compound & space group & system & theory & remark & result \\
\hline
SrF$_{2}$ (bulk) & Fm-3m & etch reaction SrF2(s) + H(Me2amd)(g) → SrF(Me2amd)(g) + HF(g) (Me2amd = N,N'-dimethylacetamidinate) & ωB97M-V//r2SCAN+rVV10 & only r2SCAN+rVV10 has a lab check's verdict & overall reaction energy per atom removed 5.00 eV \\
α-cristobalite SiO2(101) with 2.4 OSiMe3 and 2.4 OH per nm² & - & surface Si atom (bonded to O and 2 C, and to O of the adsorbate; 1.2 Å below the adsorbate-free surface's top heavy atom) beside reacted tBuCOOH (turned into C6H13O2 (with CH3 from the slab, on Si)), coverage 0.61 per nm² & r2SCAN+rVV10 & one of several forms of this termination; other products may be lower & bond length Si-O 1.64 Å; bond length Si-C 1.85 Å; bond length Si-O (to the adsorbate) 1.65 Å \\
organosilicate glass (SiCOH) with two methyl groups to three Si (modelled as Si27C18O45H54) & - & reaction Si-CH3 + H2O → Si-OH + CH4 of one molecule with one Si-CH3 bond, at one 1.83 Å bond picked as typical, with the attacked Si bonded to 3 O and 1 C, and the leaving C to 3 H and 1 Si at angles of 108°, 111° and 113° to the bond & rev-vdW-DF2 on r2SCAN+rVV10 geometries & not checked against measurements; the glass is a bond-switching model & energy of the molecule beside the bond before it reacts (relative to the free gas and the empty glass) -0.39 eV \\
the gas-phase dissociation SnCpMe3⁻ (rearranged) → SnMe3 + Cp⁻ & - & - & ωB97M-V//ωB97X-D3(BJ) & not checked against measurements & dissociation energy at 0 K 0.69 eV \\
CHNH$_{2}$/HfSi(210) (Si termination, lattice parameters b < c < a) & - & - & optB88-vdW//rev-vdW-DF2 & the same calculation in rev-vdW-DF2 missed its lab check & formation energy (against CH4(g), NH3(g) and H2(g)) 0.52 eV \\
monoclinic HfO$_{2}$ & - & Au atom occupying a Hf lattice site, M$_{tot}$ = 0 μ_B at q = +1, M$_{tot}$ = 1 μ_B at q = 0, metastable state at q = 0 & DFT (r2SCAN) & one charge is never the lowest (negative U); this method missed its lab check & transition level above valence band (+1/0) 1.08 eV; transition level below conduction band (+1/0) 3.50 eV \\
Mg$_{2}$Ni$_{3}$Si Laves phase & - & after r2SCAN structural relaxation & PBEsol + Boltzmann transport with a constant relaxation time & the same calculation in r2SCAN missed its lab check on Hall coefficients for a constant mean free path; a component's sign depends on the scattering that is assumed; so anisotropic that a polycrystal's value can lie far from the mean & ordinary weak-field Hall coefficient at 295 K (negative if electron-like) (field along a) -0.899 ×10⁻¹⁰ m³/C; ordinary weak-field Hall coefficient at 295 K (negative if electron-like) (field along c) 1.78 ×10⁻¹⁰ m³/C; ordinary weak-field Hall coefficient at 295 K (negative if electron-like) (averaged over directions) -0.007 ×10⁻¹⁰ m³/C \\
aqueous [TaCl$_{2}$(OH)$_{4}$]⁻ ion & - & S = 0 state in an octahedral environment & B3LYP-D4/C-PCM with no outer waters & - & highest harmonic wavenumber 3835 cm-1 \\
conversion of [NbOF$_{2}$(OH)(H$_{2}$O)$_{2}$] to [NbOF$_{3}$(H$_{2}$O)$_{2}$] in water with uptake of HF and release of H$_{2}$O & - & - & ωB97M-V/SMD//B3LYP-D4 with 12 explicit outer waters plus a DLPNO-CCSD(T) correction found without them & not checked against measurements, and ωB97M-V/SMD's mean absolute error on binding constants is 1.8 log units & log10 of the equilibrium constant at 25 °C 2.8 \\
MeSH adsorbed on bare Mo(110) & - & coverage 0.89 per nm², reacted: split into CH3S (on Mo) and H (on Mo), 1 S-H bond opened & RPBE & the same calculation in r2SCAN+rVV10 missed its lab check; other products may be lower & reactive adsorption energy from the gas (negative if exothermic) -2.49 eV \\
Cu & Fm$\bar{3}$m, #225 & Cl_Cu–P_Cu defect pair, cell with 108 lattice sites, actual separation 4.59 Å, nominal site separation 4.37 Å, 2 mutual host neighbours & PBEsol on rescaled r2SCAN geometries & the same calculation in r2SCAN missed its lab check on indium's pairs in Cu and Ag & binding energy (positive if they attract) -0.059 eV \\
tetragonal HfO$_{2}$:Ce (P42/nmc, Ce at 6.25% of cations) & - & polar-phase (111) in-plane lattice, ε$_{∥}$ = +1%, this phase in its lowest-energy epitaxial orientation, single quasirandom Hf$_{30}$Ce$_{2}$O$_{64}$ supercell & DFT (LDA) & the same calculation in r2SCAN+rVV10 missed its lab check; the tetragonal cell is distorted, and is tetragonal only on average & mean static permittivity (at fixed strain) 47.7; static permittivity normal to the film (at fixed strain, with its fourfold axis at about 55° to the film's normal) 53.0; lowest principal static permittivity (at fixed strain) 19.8; middle principal static permittivity (at fixed strain) 47.1; highest principal static permittivity (at fixed strain) 76.3 \\
As–Hg pair (neutral atoms, isolated) & - & lowest unrestricted SCF solution located & scalar-relativistic Hartree-Fock & unlike r2SCAN's & net number of unpaired spins (0.35 Å apart) 5; net number of unpaired spins (2 Å apart) 3 \\
vapor-phase conversion of MoO$_{2}$I$_{2}$ and SiH(CH$_{3}$)$_{3}$ into MoH(O)$_{2}$I and SiI(CH$_{3}$)$_{3}$ by exchange of ligands & - & - & PBE0-D3(BJ)//ωB97X-D3(BJ) & not checked against measurements & activation enthalpy at 298 K (from separated reactants, singlet path) 69.3 kJ/mol \\
GaTe (monolayer, free-standing), defect: V_Ga & - & - & hybrid DFT (HSE06) & such values missed their lab check & transition level above valence band (+1/0) 0.12 eV; transition level below conduction band (+1/0) 2.05 eV; transition level relative to the vacuum level (+1/0) -5.61 eV; transition level above valence band (0/-1) 0.73 eV; transition level below conduction band (0/-1) 1.44 eV; transition level relative to the vacuum level (0/-1) -5.00 eV \\
SiC & P6$_{3}$mc, #186 & substitutional Bi on the Si site at the (6,2) double Shockley stacking fault on the (0001) plane, 4H, Zhdanov symbol read toward the Si-face, q = +1, referenced to its hexagonal site in bulk on the low-energy side of the polar stacking fault & HSE06 on r2SCAN geometries (VASP) & not checked against measurements; uncertain by about 0.01 eV from the potential step across the fault & site energy (0.9 Å from the fault's middle towards the anion face, in cubic stacking) 0.131 eV; site energy (1.6 Å from the fault's middle towards the cation face, in cubic stacking) 0.198 eV; site energy (3.5 Å from the fault's middle towards the anion face, in cubic stacking) 0.062 eV \\
Ni atom adsorbed on Ni–Si-terminated L12-Ni$_{3}$Si(110) & - & ideal bulk truncation, energetically most favorable termination & DFT-PBEsol & the same calculation in r2SCAN missed its lab check on pure metals' adatoms & migration barrier (along [001]) 1.19 eV; activation energy of diffusion, formation plus migration (along [001], stoichiometric crystal at 300 °C) 1.67 eV; migration barrier (across [001]) 1.15 eV; activation energy of diffusion, formation plus migration (across [001], stoichiometric crystal at 300 °C) 1.62 eV \\
Co–Zr pair (neutral atoms, isolated) & - & state: lowest found, energy reference: free atoms & scalar-relativistic ωB97M-V & not checked against measurements & interaction energy (0.25 Å apart) 10952.4 eV; interaction energy (0.3 Å apart) 7139.2 eV; interaction energy (0.35 Å apart) 4750.9 eV; interaction energy (0.4 Å apart) 3309.2 eV; interaction energy (0.45 Å apart) 2368.1 eV; interaction energy (0.5 Å apart) 1725.5 eV \\
clean amorphous InGaZnO$_{4}$ surface & - & N atom (in C8H24N4Ta; bonded to 2 C and Ta; N-C 1.45 to 1.46 Å, N-Ta 2.00 Å; one of 2 alike) of the adsorbed product of the step Ta(NMe2)5 → Ta(NMe2)4* + NMe2*, θ = 0.86 nm⁻² & HSE06 ΔSCF on r2SCAN+rVV10 geometries & its lab check passed, but had no case like this; one small patch, and a learned potential made the glass; the product may have lower forms & core-level N 1s binding energy (from the vacuum level of the adsorbate-free surface, calibrated to one measured line) 404.03 eV \\
Pt(CH3)2(cod) adsorbed on Si-terminated PtSi(011) (axes b < a < c) & - & cod: 1,5-cyclooctadiene & optB88-vdW//rev-vdW-DF2 & the same calculation in rev-vdW-DF2 missed its lab check & adsorption energy (negative if bound) -2.13 eV; formation energy (against Pt(s), CH4(g) and H2(g)) 7.74 eV \\
AlH$_{3}$(N(CH$_{3}$)$_{3}$) on the Al-termination of Al$_{3}$Ta(110) & - & - & rev-vdW-DF2 & - & shortest bond from adsorbate Al to surface Al 2.68 Å; shortest bond from adsorbate Al to surface Ta 2.71 Å; shortest bond from adsorbate H to surface Al 1.70 Å; Al-N bond length within the adsorbate 2.11 Å; C-N bond length within the adsorbate 1.49 Å; longest Al-H bond length within the adsorbate 2.02 Å \\
amorphous oxide of Ga and Zn in the atomic ratio 1:5 & - & Ga atom (neighbours O at 1.82, 1.84, 1.88 and 1.93 Å; nearest metal Zn at 3.03 Å; 4.77 Å from the defect) at an O vacancy (charge +1; the missing O was bonded to 2 Ga and 1 Zn; nearest metals Ga at 1.8 Å, Ga at 2.0 Å, Zn at 2.6 Å, Zn at 3.0 Å and Zn at 3.4 Å) & HSE06 on r2SCAN geometries & a learned potential made the glass; this form is never the stable one in HSE06 & net s spin on the atom (in its PAW sphere) 0.003 electrons; net p spin on the atom (in its PAW sphere) 0.005 electrons; net d spin on the atom (in its PAW sphere) 0.001 electrons \\
reaction HOCl(g) + e⁻ → OH⁻(g) + Cl(g) & - & - & PBE0-D3(BJ)//ωB97X-D3(BJ) & not checked against measurements & thermochemical threshold energy at 0 K 0.74 eV \\
NiAl(110)-supported Ru_5 cluster (bare support) & - & lowest-energy 3D or upright configuration & r2SCAN+rVV10 & its magnetic state differs between methods & shortest Ru-Ru distance within the cluster 2.49 Å; shortest distance to a surface Ni atom 2.40 Å; net Bader charge on the cluster -2.14 e; net Hirshfeld spin moment on the cluster 6.4 μB; adhesion energy against the free cluster frozen in this shape (positive if bound) 11.21 eV \\
gaseous Pt(acac)2 & - & 10 Pa in 100 Pa of N2, acac: acetylacetonate & unimolecular rate theory on PBE0-D3(BJ) & the same calculation in ωB97M-V missed its lab check on main-group rates & log10 of an upper bound on the total one-step unimolecular decomposition rate in s⁻¹ (100 °C) -21.2; log10 of an upper bound on the total one-step unimolecular decomposition rate in s⁻¹ (200 °C) -12.0; log10 of an upper bound on the total one-step unimolecular decomposition rate in s⁻¹ (300 °C) -6.0; log10 of an upper bound on the total one-step unimolecular decomposition rate in s⁻¹ (400 °C) -1.7; temperature at which an upper bound on the total one-step unimolecular decomposition rate reaches 0.01 s⁻¹ 395 °C \\
O/Al(100) with 0.8 O atoms nm⁻² adsorbed on the originally clean surface & - & 1.27 nm² supercell & RPBE//r2SCAN+rVV10 & a rebuilt layer, which a real surface needn't reach; r2SCAN+rVV10 missed its lab check on level shifts & work function 4.11 eV; change in work function from the unmodified surface -0.12 eV \\
gas-phase ion-pair dissociation e⁻ + POCl$_{2}$ → PCl$_{2}$⁺ + O⁻ + e⁻ & - & - & r2SCAN-D4//ωB97X-D3(BJ) & not checked against measurements & thermochemical threshold energy at 0 K 12.21 eV \\
appearance of H⁺ from gaseous TaHCl$_{3}$ under electron impact (co-products: TaCl$_{3}$ + 2 e⁻) & - & - & PBE0-D3(BJ)//ωB97X-D3(BJ) & not checked against measurements; a ground state's spin is unsure & thermochemical threshold energy at 0 K 16.43 eV \\
amorphous oxide of In and Ga in the atomic ratio 3:1 & - & In atom (bonded to 6 O; 3.38 Å from the defect) at interstitial H (charge -1; as H on metal; nearest metals Ga at 1.7 Å, In at 1.7 Å, Ga at 2.6 Å, In at 2.9 Å and In at 3.4 Å) & DFT (r2SCAN) & not checked against measurements; a learned potential made the glass; usually not the lowest form at this charge; includes a lasting rearrangement of the glass; without the cell's charged background, about 0.2 eV higher per unit of positive charge; with the core hole its sign may differ & initial-state In 1s binding-energy shift (relative to its element's mean in the defect-free film) -0.13 eV; initial-state In 1s binding-energy shift (relative to the same atom without the defect) -0.05 eV \\
gas-phase SnCl$_{4}$ + AlI$_{3}$ ligand-exchange product complex before dissociation into SnCl$_{3}$I and AlClI$_{2}$ & - & in the singlet electronic state & PW6B95-D3(BJ)//ωB97X-D3(BJ) & not checked against measurements & enthalpy at 298 K relative to the separated reactants -80.2 kJ/mol \\
SiGe (F-43m) with B on 0.926% of the Si sites (2.2×10²⁰ cm⁻³) & - & ordered alloy, periodic array of neutral dopants, at the undoped r2SCAN lattice, no spin-orbit coupling & DFT (r2SCAN) & not checked against measurements & Fermi level below the valence band edge (undoped host with as many holes in jellium) 0.137 eV \\
gas-phase reaction Ga(OEt) → Ga(OH) + C2H4 & - & - & CCSD(T)//PBE0-D3(BJ) & not checked against measurements & activation enthalpy at 298 K (one step) 268.1 kJ/mol \\